Computed values

metal-insulator-metal stack (amorphous Al2O3, W(110) electrodes, O excess of 6.2 atoms/nm²), O atom (bonded to 3 Al at 1.85 to 2.10 Å and 1 W at 2.11 Å; 2.1 Å into the amorphous Al2O3 from the electrode's outer plane) in a stack; r²SCAN ΔSCF (remark: atoms' shifts narrowly missed their lab check; one small model of the interface; the stack has a lower, rebuilt form; the shift's zero is unsure by a few tenths of an eV); O 1s XPS chemical shift referenced to the average binding energy of amorphous Al2O3 sites 3 to 5.5 Å from the metal -0.98 eV
NiAl(100)-Ni (CsCl prototype), flat clean surface, 1×1 surface unit cell; LAK + Boltzmann transport (remark: the same calculation in r2SCAN missed its lab check on pure metals); diffuse scattering fraction 1 - p (0 for specular scattering) 0.097; thickness-normalised excess resistivity Δρ·d for one surface of a thick film 1.09 μΩ cm nm; diffuse scattering fraction 1 - p before relaxation (0 for specular scattering) 0.137; (ρ − ρ_bulk)·d per surface of a thick film in the fully diffuse limit 11.29 μΩ cm nm
amorphous In-Ga-Zn-O (In:Ga:Zn = 5:1:3), Zn atom (bonded to 5 O at 2.01 to 2.25 Å), melt-quench model no. 3, without defects; DFT (r2SCAN) (remark: such values missed their lab check; a learned potential made the glass); ⁶⁷Zn NMR quadrupolar coupling parameter C_Q -10.3 MHz; EFG asymmetry parameter η 0.44
monoclinic (P21/c) HfO2 with Si on 3.12% of the cation sites and Sn on 3.12% of the cation sites, stress-free, one quasi-random Hf30SiSnO64 cell; DFT-PBEsol (remark: not checked against measurements); average ion-clamped dielectric constant ε∞ 4.91